DFT results

crystal  symmetry  theory  result  measured
LiCu3Ti2O6 (001) surface  No. 12  the study of adsorption in HSE06+D4 (starting from r2SCAN's structures)  adsorption energy of CO by HSE06+D4 -1.61 eV  -
CdBeS2  No. 19  r2SCAN+rVV10  density 3.94 g/cm³; cohesive energy 3.77 eV/atom  -
ThHfO4  C2/c  r2SCAN+rVV10  theoretical least direct gap 5.25 eV  -
PtCuZnGa  No. 216  r2SCAN+rVV10  net magnetic moment 0.00 μB per atom  -
LiBiMg4Te3  No. 160  r2SCAN+rVV10  density 4.13 g/cm³; energy above competing phases 53 meV/atom; cohesive energy 2.90 eV/atom  -
Li2GdScNb20O32  No. 1  HSE06  volume 12.8 Å³ per atom  -
CaGeO3  No. 148  HSE06  theoretical least direct gap 6.19 eV; theoretical band gap with spin-orbit coupling 5.82 eV; density 4.62 g/cm³; energy above competing phases 96 meV/atom  CaGeO3 (perovskite, Pnma): density = 5.17 g/cm³
LaAcN2  No. 33  G0W0@r2SCAN  theoretical band gap by G0W0 1.58 eV  -